Calculated properties

Q: What does r²SCAN give for La diffusion via vacancies in Nb4N3 (I4/mmm) (on the Nb sublattice, in a pair with one Nb vacancy)?
A: The Bader charge of La (in the lowest state) is 1.47 e, the magnetic moment of La (in the lowest state) is 0 μB, the relaxation volume (in the lowest state) is 9.2 Å³, the shortest La-N distance (in the lowest state) is 2.33 Å and the shortest La-Nb distance (in the lowest state) is 3.00 Å.

Q: What does r²SCAN give for lanthanum interstitial in amorphous W39Si23N38 (initially placed in the largest voids and relaxed, averaged over sites) (remark: a learned potential made the glass)?
A: The Bader charge of La (at the easiest hop's saddle) is 1.67 e, the Bader volume of La (at the easiest hop's saddle) is 19.2 Å³, the magnetic moment of La (at the easiest hop's saddle) is 0 μB and the distance from La to its nearest atom (at the easiest hop's saddle) is 2.34 Å.